Calculated properties

Ge5SnS5Se (P3m1, no. 156), 4.5 GPa by PBEsol => length of lattice vector a 3.754 angstrom, c lattice constant 18.62 angstrom, calculated density 5.270 g/cc, average nearest-neighbor distance 2.625 angstrom, minimum first-shell coordination distance d_min of S 2.589 angstrom, distance from S to its farthest first-shell neighbor 2.762 angstrom
TiSnSSe3, sheet by r²SCAN => length of lattice vector a 3.648 angstrom, unit-cell edge length b 6.508 angstrom, average nearest-neighbor distance 2.557 angstrom, out-of-plane distance between the outermost atoms 3.120 angstrom
tetragonal silver indium sulfide, ε_[110] = -1.5%, uniaxial by HSE06 => length of lattice vector a 5.864 angstrom, c lattice constant 11.48 angstrom, calculated density 4.826 g/cc, average nearest-neighbor distance 2.497 angstrom, minimum first-shell coordination distance d_min of S 2.473 angstrom, distance from S to its farthest first-shell neighbor 2.572 angstrom; vs experimental value: unstrained AgInS2 (chalcopyrite, I-42d): a = 5.82, c = 11.17 Å (298 K), density 5 g/cm³ (X-ray)
AlNb4 (Fmmm, no. 69) by r²SCAN => length of lattice vector a 3.407 angstrom, unit-cell edge length b 4.439 angstrom, c lattice constant 23.19 angstrom, calculated density 7.549 g/cc, average nearest-neighbor distance 2.794 angstrom